Computed values

## a-Al2O3 (7.2 OH/nm²), MoO2Cl2 adsorbed on a full inhibitor layer of 1,2-ethanedithiol (bound by ethanedithiol + OH* → C2H5S2* + H2O; 2.7 per nm²), less one molecule per cell,, surface cell area 1.11 nm²
r²SCAN+rVV10 results
remark: one patch of a glass that a learned potential made; the slab has a lower form
nearest-neighbour distance from the molecule's O to surface H: 1.70 Å
minimum Mo(molecule)–S(inhibitor) distance: 2.57 Å
vertical distance of the precursor's Mo above the undisturbed layer's highest heavy atom: 0.0 Å
net Bader charge of the adsorbed molecule: -0.31 e